First-principles data

DD-PBE0 on HSE06 geometries predicts that a lanthanum dopant on a zirconium site (La(Zr)) in ordered Hf0.5Zr0.5O2 [Pc, monoclinic] (polar orthorhombic phase, Hf and Zr in alternate (001) planes, charge 0, spin 1/2, about C1 symmetry, nucleus: O with 1 Zr at 2.12 Å, 2 Hf at 2.13 to 2.24 Å and 1 La at 2.44 Å, 4.67 Å from the atom with the most spin) (remark: a lower, rearranged state exists) has an isotropic ¹⁷O hyperfine coupling a of -3.51 MHz, an axial ¹⁷O hyperfine coupling b (A∥ = a + 2b) of -2.89 MHz, a quadrupole coupling eQVzz/h of ¹⁷O of -1.57 MHz and a net spin on the atom (in its Voronoi cell) of 0.016 electrons.
r²SCAN on HSE06 geometries gives a phosphorus–oxygen defect pair (P(Si)–O(i)) in low quartz (SiO2) (charge 0, spin 1/2, about C2 symmetry, nucleus: O with 1 P at 1.57 Å, part of the defect and with the most spin) (remark: in a test radical the isotropic part was over 25% off the all-electron value) an isotropic ¹⁷O hyperfine coupling a of -84.7 MHz and an axial ¹⁷O hyperfine coupling b (A∥ = a + 2b) of -123 MHz.